{"compound": "LaRuPN", "space_group": "P4/nmm", "method": "r²SCAN", "reflectance (450 nm) [%]": 33, "reflectance (550 nm) [%]": 34, "reflectance (633 nm) [%]": 33, "reflectance (650 nm) [%]": 33}
{"compound": "Y2AgZn4Al3", "space_group": "P-4m2", "method": "r²SCAN", "reflectance (450 nm) [%]": 51, "reflectance (550 nm) [%]": 52, "reflectance (633 nm) [%]": 52, "reflectance (650 nm) [%]": 52}
{"compound": "NbNiAs", "space_group": "Pnma", "method": "r²SCAN", "reflectance (450 nm) [%]": 50, "reflectance (550 nm) [%]": 50, "reflectance (633 nm) [%]": 51, "reflectance (650 nm) [%]": 51}
{"compound": "Yb3Ag2Al7", "space_group": "R-3m", "method": "r²SCAN", "reflectance (450 nm) [%]": 59, "reflectance (550 nm) [%]": 57, "reflectance (633 nm) [%]": 57, "reflectance (650 nm) [%]": 57}